First-principles data

| Formula | Symmetry | System | experimental value | Theory | Remark | Result |
|---|---|---|---|---|---|---|
| Ru5Ir | R32 | - | - | LAK | - | DOS near E<sub>F</sub> (about ±0.4 eV) 0.803 states/eV per atom |
| NbWS<sub>4</sub> | P-6m2 | substitutional P impurity at the S site (P<sub>S</sub>) (next to 3 W), dopant: P, 2.78% | - | optB88-vdW | doubtful | DOS near E<sub>F</sub> (about ±0.4 eV) 0.409 states/eV per atom |
| Ge<sub>2</sub>SbAuTe<sub>5</sub> | P3m1 | substitutional Pb impurity at the Sb site (Pb<sub>Sb</sub>), 1-in-4 replacement | - | rev-vdW-DF2 | - | DOS near E<sub>F</sub> (about ±0.4 eV) 0.510 states/eV per atom |
| PdNiSi | P31m | neutral Ni-on-Pd antisite (Ni<sub>Pd</sub>), calculated in a cell of 27 atoms | - | PW91 | - | DOS near E<sub>F</sub> (about ±0.4 eV) 0.237 states/eV per atom |
| KHg<sub>2</sub> | Imma | substitutional La impurity at the K site (La<sub>K</sub>), 1-in-8 replacement | - | PBEsol | - | DOS near E<sub>F</sub> (about ±0.4 eV) 0.562 states/eV per atom |
| Sr<sub>2</sub>TiNbO<sub>6</sub> | I4/m | substitutional La impurity at the Sr site (La<sub>Sr</sub>), 1-in-6 replacement | - | vdW-DF2 | - | DOS near E<sub>F</sub> (about ±0.4 eV) 0.260 states/eV per atom |
| MoP | P63/mmc | C substituting for P, 25% C | - | WC | - | DOS near E<sub>F</sub> (about ±0.4 eV) 0.427 states/eV per atom |
| NbWS<sub>2</sub>Se<sub>2</sub> | P3m1 | substitutional N impurity at the S site (N<sub>S</sub>) (next to 3 Nb), 1-in-8 replacement | - | PBE+D3(BJ) | - | DOS near E<sub>F</sub> (about ±0.4 eV) 0.360 states/eV per atom |
| SiTe<sub>2</sub> | - | free-standing 2D crystal | - | PBEsol | - | DOS near E<sub>F</sub> (about ±0.4 eV) 0.461 states/eV per atom |
| MoN | P6<sub>3</sub>/mmc | substitutional Bi impurity at the Mo site (Bi<sub>Mo</sub>) (site 1 of 2), 1-in-16 replacement | - | LAK | - | DOS near E<sub>F</sub> (about ±0.4 eV) 0.370 states/eV per atom |
| WMoO2S2 | P-6m2 | F substituting for S, 1 in 8 | - | optB88-vdW | doubtful: the average over energy may be far from the value at the Fermi level itself, and can even change the other way | DOS near E<sub>F</sub> (about ±0.4 eV) 0.152 states/eV per atom |
| W<sub>3</sub>GaN | Pm-3m | - | - | PW91 | - | DOS near E<sub>F</sub> (about ±0.4 eV) 0.453 states/eV per atom |
| LiAlGe | F-43m | substitutional Sb impurity at the Ge site (Sb<sub>Ge</sub>), 1-in-16 replacement | - | r2SCAN+rVV10 | - | DOS near E<sub>F</sub> (about ±0.4 eV) 0.092 states/eV per atom |
| YAgMg | P31m | - | - | rev-vdW-DF2 | - | DOS near E<sub>F</sub> (about ±0.4 eV) 0.831 states/eV per atom |
| V<sub>6</sub>OsGe | Pm-3 | substitutional Ga impurity at the Ge site (Ga<sub>Ge</sub>), 1-in-4 replacement | - | PBE | - | DOS near E<sub>F</sub> (about ±0.4 eV) 0.900 states/eV per atom |
| TaNbCN | P3m1 | neutral C-on-N antisite, 36-atom cell | - | PBEsol | - | DOS near E<sub>F</sub> (about ±0.4 eV) 0.433 states/eV per atom |
| bcc Fe | Im-3m | Mo substituting for Fe, 1 in 32 | - | LAK | doubtful | DOS near E<sub>F</sub> (about ±0.4 eV) 0.591 states/eV per atom; spin polarization around the Fermi energy -44.77 %; net spin magnetic moment per cell 77.77 Bohr magnetons; maximum local spin moment 2.696 Bohr magnetons |
| InAl3N3P | Cm | - | - | r2SCAN | - | DOS near E<sub>F</sub> (about ±0.4 eV) 0.066 states/eV per atom |
| Cu | Fm-3m | - | plasma energy = 8.9 eV | PBE | - | DOS near E<sub>F</sub> (about ±0.4 eV) 0.327 states/eV per atom; direction-averaged ω<sub>p</sub> 8.881 eV; orientation-averaged ρλ product 6.754 10⁻¹⁶ Ω m² |
| Hf2SSe2Te | Pm | - | - | rev-vdW-DF2 | - | DOS near E<sub>F</sub> (about ±0.4 eV) 0.101 states/eV per atom |
| TaMoC<sub>2</sub> | Imm2 | - | - | r2SCAN | - | DOS near E<sub>F</sub> (about ±0.4 eV) 0.507 states/eV per atom |
| TbLaCo<sub>4</sub> | F-43m | neutral La-on-Tb antisite (La<sub>Tb</sub>), calculated in a cell of 24 atoms | - | PBEsol | - | DOS near E<sub>F</sub> (about ±0.4 eV) 1.960 states/eV per atom; spin polarization around the Fermi energy -56.14 %; net spin magnetic moment per cell 24.94 Bohr magnetons; maximum local spin moment 5.875 Bohr magnetons |
| Zr<sub>2</sub>CS MAX phase | P6<sub>3</sub>/mmc | substitutional N impurity at the C site (N<sub>C</sub>), 1-in-8 replacement | - | LDA | - | DOS near E<sub>F</sub> (about ±0.4 eV) 0.276 states/eV per atom |
| HfZr2TiSe8 | P2/m | - | - | LDA | - | DOS near E<sub>F</sub> (about ±0.4 eV) 0.228 states/eV per atom |
| WMoN<sub>2</sub> | P3m1 | - | - | r2SCAN | - | DOS near E<sub>F</sub> (about ±0.4 eV) 0.363 states/eV per atom |
| TiNb3Co8 | P-4m2 | neutral Nb vacancy (next to 12 Co and 4 Nb), 24-atom cell | - | PBE | - | DOS near E<sub>F</sub> (about ±0.4 eV) 1.409 states/eV per atom |
| V<sub>2</sub>S<sub>2</sub>SeTe | P3m1 | - | - | LDA | - | DOS near E<sub>F</sub> (about ±0.4 eV) 0.743 states/eV per atom; spin polarization around the Fermi energy -9.40 %; maximum local spin moment 0.835 Bohr magnetons |
| Si<sub>3</sub>C<sub>2</sub>Ge | Pmm2 | neutral vacancy on the C sublattice (V<sub>C</sub>) (site 2 of 3), calculated in a cell of 24 atoms | - | revPBE | - | DOS near E<sub>F</sub> (about ±0.4 eV) 0.172 states/eV per atom |
| YNi<sub>2</sub>B<sub>2</sub>C | I4/mmm | - | - | PBE | - | DOS near E<sub>F</sub> (about ±0.4 eV) 0.389 states/eV per atom |
| PdZnAl<sub>6</sub> | Pmmm | neutral Pd-on-Al antisite (Pd<sub>Al</sub>) (site 3 of 3), calculated in a cell of 32 atoms | - | PBEsol | - | DOS near E<sub>F</sub> (about ±0.4 eV) 0.373 states/eV per atom |
| CuPt | P4/mmm | - | - | PBE | doubtful | DOS near E<sub>F</sub> (about ±0.4 eV) 0.759 states/eV per atom |
| FeSe | - | free-standing 2D crystal | - | PBEsol | - | DOS near E<sub>F</sub> (about ±0.4 eV) 0.724 states/eV per atom |